PBE+D3 predicts that In4GaP3As2 [R3m] (remark: doubtful: it includes the strain energy of another functional's geometry) has a formation energy of -0.23 eV/atom.
DFT (r2SCAN) gives WMoTe4 [Pmmn] (remark: doubtful: it includes the strain energy of another functional's geometry) a formation energy of -0.18 eV/atom.
DFT (PBE) predicts that tetragonal Ca1 O8 Sr1 W2 [I$\bar{4}$, tetragonal] has a formation energy of -2.65 eV/atom.
PBEsol+D3 predicts that cubic Cs1 K3 Na4 Se4 [P$\bar{4}$3m, cubic] has a formation energy of -1.10 eV/atom.
DFT (r2SCAN) gives monoclinic lutetium orthotantalate [C2/m, monoclinic] a formation energy of -3.48 eV/atom.
DFT (PBE) gives orthorhombic Ag1 As1 Na2 [Cmcm, orthorhombic] a formation energy of -0.39 eV/atom.
DFT (PBE) gives orthorhombic molybdenum diphosphide [Cmc2$_1$, orthorhombic] (remark: doubtful: it includes the strain energy of another functional's geometry) a formation energy of -0.54 eV/atom.
DFT (PBE) predicts that trigonal C2 Si1 Ta1 [P3m1, trigonal] has a formation energy of 0.09 eV/atom.
MACE-MPA-0 (machine-learned potential) gives ZnHgSTe [R3m] a formation energy of -0.36 eV/atom.
PET-OMat-S (machine-learned potential) gives monoclinic C1 Si4 Sn1 [P2/c, monoclinic] a formation energy of 0.26 eV/atom.
DFT-LDA predicts that a sheet of rhombohedral Ce1 O2 S2 Zr1 [R3m, rhombohedral] (1 monolayer) has a formation energy of -2.68 eV/atom.
DFT (PBE) predicts that Ge2SnSi3N8 [Pm] (remark: doubtful: it includes the strain energy of another functional's geometry) has a formation energy of -0.38 eV/atom.
MACE-MPA-0 (machine-learned potential) predicts that monoclinic Ag5 Mg2 [C2/m, monoclinic] has a formation energy of -0.18 eV/atom.
PBE+D3(BJ) predicts that a sheet of monoclinic Se4 Sn1 Ti1 [C2/m, monoclinic] (1 monolayer) has a formation energy of -0.58 eV/atom.
SevenNet-l3i5 (machine-learned potential) predicts that cubic Mg4 O8 Pb1 Sn1 [F$\bar{4}$3m, cubic] has a formation energy of -2.06 eV/atom.
PET-OMat-S (machine-learned potential) predicts that BN [P-6m2] (remark: doubtful: it includes the strain energy of another functional's geometry) has a formation energy of -1.32 eV/atom. Experiment gives BN (hexagonal, P63/mmc) a formation enthalpy of -254.4 kJ/mol (298 K).
PBEsol+D3(BJ) gives a sheet of rhombohedral In1 Sb1 Se3 [R3m, rhombohedral] (1 monolayer) a formation energy of -0.27 eV/atom.
DFT (PBE) predicts that orthorhombic Co1 Cu1 Si2 [Pmn2$_1$, orthorhombic] has a formation energy of -0.21 eV/atom.
SevenNet-l3i5 (machine-learned potential) predicts that monoclinic Pd2 Se3 Te1 [P2$_1$, monoclinic] has a formation energy of -0.28 eV/atom.
DFT-LDA predicts that rhombohedral Al1 La2 O6 Sc1 [R$\bar{3}$, rhombohedral] has a formation energy of -3.85 eV/atom.
MACE-MPA-0 (machine-learned potential) predicts that rhombohedral Ag2 Al1 Cu2 [R3m, rhombohedral] has a formation energy of 0.03 eV/atom.
RPBE predicts that ferroelectric lithium metatantalate [R3c, rhombohedral] has a formation energy of -2.64 eV/atom. Experiment gives it a formation enthalpy of -1419.2 kJ/mol (hexagonal, 298 K).
DFT (PBE) gives monoclinic S3 Se5 Sn4 [Cm, monoclinic] a formation energy of -0.35 eV/atom.
DFT-LDA gives hexagonal Al2 As3 Ga1 Mg1 Mn6 [P$\bar{6}$m2, hexagonal] (remark: doubtful: it includes the strain energy of another functional's geometry) a formation energy of -0.10 eV/atom.